Calculated properties

compound	symmetry	system	method	remark	result
AlB2-type magnesium diboride	-	-	LDA	-	single-crystal elastic constant C13 39.54 GPa; single-crystal elastic constant C33 282.4 GPa; single-crystal elastic constant C44 80.41 GPa
NiSbS<sub>2</sub>Te<sub>2</sub>	P-6m2, #187	-	PET-OMat-S (machine-learned potential)	-	V/N 25.4 Å^3/atom
FeMnBi<sub>2</sub>O<sub>6</sub>	R3, #146	-	vdW-DF-cx	-	DOS within ~0.2 eV of E<sub>F</sub> 0.405 states/eV per atom; spin polarisation near the Fermi level -97.15 %; max. atomic spin moment m<sub>s</sub> 3.512 μ_B
Zn<sub>2</sub>HgCdS<sub>4</sub>	P3m1, #156	under biaxial strain of +2% in the (0001) plane	PBE+D3	-	calculated minimum direct band gap 0.740 eV
SrPdO2	P4/mmm	-	PBE	-	mean Fermi velocity ⟨v<sub>F</sub>⟩ 2.542 10⁵ m/s; G<sub>H</sub> 51.77 GPa; E<sub>VRH</sub> 133.4 GPa; single-crystal elastic constant C11 243.5 GPa; single-crystal elastic constant C12 125.2 GPa; single-crystal elastic constant C13 39.37 GPa
HgMg3S2Se2	Cmm2	-	AM05	-	lowest ω<sub>opt</sub>(Γ) (< 0 if imaginary) 39.66 1/cm
Li₂SrMgP₂O₈	P3̄, No. 147	-	HSE06@PBE	-	calculated minimum direct band gap 7.558 eV
lanthanum orthotantalate	Cmmm, #65	-	PBE	-	density 7.062 g cm⁻³; average nearest-neighbor distance 2.066 angstrom; unit-cell parameter a 7.282 angstrom; b lattice parameter 7.507 angstrom; c-axis lattice parameter 3.302 angstrom; mean bond length between the La site and its 6 nearest neighbours 2.399 angstrom
MoNbN<sub>2</sub>	R-3m, #166	-	r²SCAN	doubtful: it includes the strain energy of another functional's geometry	heat of formation -0.60 eV atom⁻¹
NbVSe<sub>4</sub>	Cmmm, #65	-	LDA	-	magnetic moment per atom 0.00 μ_B/atom
H₁₂CuSiN₂O₆	P1̄, No. 2	-	r2SCAN+D3(BJ)	-	V/N 6.6 Å^3/atom
copper cobaltite	R3m, #160	uniaxial strain ∥ [0001]: +2%	MACE-MPA-0 (machine-learned potential)	-	strain-induced change in total energy 2.118 meV per atom; σ (uniaxial, tension positive) 3.432 GPa